DFT results

Calculations on the band of the O-H stretch of weakly hydrogen-bonded OH bonded to Si (2 modes per cell) at the reacting site after the step O-H* + Si(nPr)Cl3 → O-SiCl3* + C3H8 on hydroxylated α-cristobalite SiO2(101) (single silanols, 4.9 OH/nm²) (cell covering 1.6 square nanometres) with r²SCAN+rVV10 (remark: not checked against measurements; the product may have lower forms) yield an infrared intensity (per cell, field normal to the surface) of 85 km/mol.
With r²SCAN+rVV10, we obtain for the band of the rock of CH2 bonded to C and Si (mixed with the rock of CH3 bonded to C; the higher in wavenumber of 2 such; one mode per cell) at the reacting site after the step N-H* + Si(nPr)Cl3 → N-Si(nPr)Cl2* + HCl on β-Si3N4(0001) with 6.0 NH2 and 6.0 NH per nm² (1.5 nm² cell) (remark: not checked against measurements; the product may have lower forms) an infrared intensity (per cell, field normal to the surface) of 0.1 km/mol.